Simulation summary

At the DFT-r2SCAN level, the Mg-Cu-Zn compound Mg$_{2}$Cu$_{3}$Zn in P6$_{3}$/mmc, hexagonal shows an incompressibility of 98 GPa. At the r²SCAN+rVV10 level, CdTe2 in Pa-3 shows an incompressibility of 47 GPa.